Compound & Symmetry & Case & Theory & net magnetic moment μ [μ_B/atom] \\
\hline
HfV3N4 & Cmmm & on the lattice of HfTi3N4 & DFT-LDA & 0.09 \\
GePtRuSi & P4mm, No. 99 & - & GGA-PBEsol & 0.10 \\
CdMnFe4O8 & F-43m & - & PBE+U & 1.07 \\
Heusler Co$_2$MoSi & - & - & AM05 & 0.38 \\